[DFT (PBEsol)] Rb2NaTiF6 (space group Fm-3m), chlorine substitutional on fluorine (ClF), 1-in-24 replacement: substitution energy = 2.31 eV